Simulation summary

Within DFT-HSE06, In2BSb3 in P3m1 is found to have a formation energy of 0.2 eV/atom.